Within PBEsol, the Hf_Sc defect (site 1 of 2) in InSc4N5 (R-3m) (8.33% Hf) is found to have a theoretical max. energy gap near E_F of 0.333 eV and a theoretical energy of the lowest unoccupied state relative to the highest occupied state of 0.000 eV.
Within r2SCAN, the (001) surface of K (Im-3m) (10.4 Å film) (remark: doubtful: the k-mesh, or the interpolation on it, may be too coarse) is found to have a DOS within ~0.2 eV of E_F of 1.025 states/eV per atom.